M06-SX run on Cs2Rb2RhO4 (space group Cm, no. 8) (remark: doubtful: it includes the strain energy of another functional's geometry) finished: energy of mixing from Cs4RhO4 and Rb4RhO4 in the C2/m structure = 11.08 meV/atom